Calculated properties

We ran r2SCAN meta-GGA on RbLi2Au4 (P4/mmm) and found that its shear modulus of elasticity is 17 GPa and its modulus of elasticity in tension is 47 GPa.
When Pt<sub>4</sub>U<sub>2</sub>CaBa (P2/c) is calculated with r2SCAN meta-GGA, the shear modulus of elasticity is 26 GPa and the modulus of elasticity in tension is 69 GPa.
We ran r2SCAN meta-GGA on Ba6Mg19Al4 (F-43m) and found that its shear modulus of elasticity is 18 GPa and its modulus of elasticity in tension is 44 GPa.
We ran r2SCAN meta-GGA on Chevrel-phase PrMo6Se8 and found that its shear modulus of elasticity is 38 GPa and its modulus of elasticity in tension is 98 GPa.
When Be<sub>3</sub>MgTeSe<sub>3</sub> (Pmn2<sub>1</sub>) is calculated with r2SCAN meta-GGA, the shear modulus of elasticity is 36 GPa and the modulus of elasticity in tension is 91 GPa.
When Au<sub>3</sub>CuY<sub>3</sub>CaSi<sub>4</sub> (P-6m2) is calculated with r2SCAN meta-GGA, the shear modulus of elasticity is 45 GPa and the modulus of elasticity in tension is 115 GPa.
We ran r2SCAN+D4 on arsenic monosulfide (C2/c) and found that its shear modulus of elasticity is 5 GPa and its modulus of elasticity in tension is 14 GPa.
We ran r2SCAN meta-GGA on Zn<sub>2</sub>Ni<sub>2</sub>Ge (P-3m1) and found that its shear modulus of elasticity is 62 GPa and its modulus of elasticity in tension is 161 GPa.
When OsBeSi (I4mm) is calculated with r2SCAN meta-GGA, the shear modulus of elasticity is 208 GPa and the modulus of elasticity in tension is 491 GPa.
We ran r2SCAN meta-GGA on Ti<sub>4</sub>SiB<sub>6</sub> (Cmmm) and found that its shear modulus of elasticity is 184 GPa and its modulus of elasticity in tension is 436 GPa.
We ran r2SCAN+rVV10 on Tl4ScIn3S8 (Cc) and found that its shear modulus of elasticity is 7 GPa and its modulus of elasticity in tension is 19 GPa.
We ran r2SCAN+rVV10 on BeLiB<sub>5</sub>As (C2/m) and found that its shear modulus of elasticity is 120 GPa and its modulus of elasticity in tension is 282 GPa.
We ran r2SCAN+rVV10 on TiZnSr<sub>2</sub>Ba<sub>2</sub>Sb<sub>2</sub>O<sub>12</sub> (R-3) and found that its shear modulus of elasticity is 87 GPa and its modulus of elasticity in tension is 221 GPa.
When rhombohedral LiScZr2N4 (R-3m) is calculated with r2SCAN meta-GGA, the shear modulus of elasticity is 95 GPa and the modulus of elasticity in tension is 236 GPa.
When Ir<sub>3</sub>Si<sub>2</sub> (P-3m1) is calculated with r2SCAN meta-GGA, the shear modulus of elasticity is 115 GPa and the modulus of elasticity in tension is 302 GPa.
When Al17P18H3 (R3m) is calculated with r2SCAN meta-GGA, the shear modulus of elasticity is 45 GPa and the modulus of elasticity in tension is 114 GPa.